{"formula": "a-SiO2 with a surface OH coverage of 4.1 per nm²", "case": "HfI4 adsorbed, surface cell area 1.45 nm²", "xc": "transition-state theory on rev-vdW-DF2//r²SCAN+rVV10", "remark": "not checked against measurements; one patch of a glass that a learned potential made; the reference surface relaxed to a lower form; the slab has a lower form", "Arrhenius activation energy of molecular desorption at 250 °C [eV]": 1.01, "common logarithm of k_des in s⁻¹ for the molecularly adsorbed species leaving intact at 150 °C": 6.5, "common logarithm of k_des in s⁻¹ for the molecularly adsorbed species leaving intact at 250 °C": 8.8, "common logarithm of k_des in s⁻¹ for the molecularly adsorbed species leaving intact at 350 °C": 10.4, "common logarithm of k_des in s⁻¹ for the molecularly adsorbed species leaving intact at 450 °C": 11.5}
{"formula": "a-Si3N4 slab terminated by NH2 (4.3 nm⁻²) and NH (4.3 nm⁻²)", "case": "MoO2Cl2 adsorbed on a full inhibitor layer of 1,2-ethanedithiol (bound by ethanedithiol + NH2* → C2H5S2* + NH3; 3.4 per nm²), less one molecule per cell,, surface cell area 1.16 nm²", "xc": "transition-state theory on ωB97M-V//r²SCAN+rVV10", "remark": "not checked against measurements; one patch of a glass that a learned potential made; the reference layer relaxed to a lower form; the slab has a lower form; with estimated vibrations", "Arrhenius activation energy of molecular desorption at 400 °C [eV]": 0.94, "common logarithm of k_des in s⁻¹ for the molecularly adsorbed species leaving intact at 250 °C": 9.7, "common logarithm of k_des in s⁻¹ for the molecularly adsorbed species leaving intact at 400 °C": 11.8, "common logarithm of k_des in s⁻¹ for the molecularly adsorbed species leaving intact at 550 °C": 13.0}